amorphous mixed oxide of indium, gallium and zinc in the atomic proportions 5:1:6, Zn atom (bonded to 4 O; 3.22 Å from the defect) at an O vacancy holding one H (charge +1; as H on metal; the missing O was bonded to 4 Zn; nearest metals Zn at 1.9 Å, Zn at 1.9 Å, Zn at 1.9 Å, Zn at 2.2 Å and Ga at 3.4 Å) by r²SCAN (remark: not checked against measurements; a learned potential made the glass; without the cell's charged background, about 0.2 eV higher per unit of positive charge; with the core hole its sign may differ) -> initial-state chemical shift of the Zn 1s binding energy from its mean in the defect-free film 0.10 eV, Zn 1s binding energy shift without final-state effects, relative to the same atom in the absence of the defect -0.09 eV
Hf0.25Zr0.75O2 in the tetragonal P42/nmc structure with Sr replacing 6.25% of the cations, charge-balanced by vacancies on 3.12% of the O sites, zero stress, one Zr23Hf7Sr2O62 special quasirandom structure (SQS) by r²SCAN+rVV10 (remark: not checked against measurements; the tetragonal cell is distorted, and is tetragonal only on average; nearer to cubic than to tetragonal) -> shortest lattice parameter of the pseudocubic cell 5.125 Å, intermediate pseudocubic lattice parameter 5.133 Å, max(apc, bpc, cpc) 5.152 Å